{"compound": "clean Si(001)-(2×1) with a top layer of Ge", "system": "reaction SiH4(g) → SiH3* + H* (dissociative adsorption) at the two atoms of one dimer (bare Ge and bare Ge), in-plane supercell area 2.36 nm²", "method": "r²SCAN+rVV10", "Si-Ge internuclear distance across the new bond in the optimized product structure [angstrom]": 2.37, "H-Ge internuclear distance across the new bond in the optimized product structure [angstrom]": 1.54}